Calculated properties

When Mg2Li3F7 (No. 36) is calculated with HSE, the calculated E_gap is 9.94 eV. We ran HSE on Ba2BiScS5 (Cmc21) and found that its calculated E_gap is 1.61 eV. We ran r²SCAN on CoCu3Se4 (No. 215) and found that its calculated E_gap is 0.00 eV. We ran r²SCAN on PdTi2C (No. 160) and found that its calculated E_gap is 0.00 eV.